First-principles data

CrGe2 (P6222); r2SCAN; volume: 13.6 Å³/atom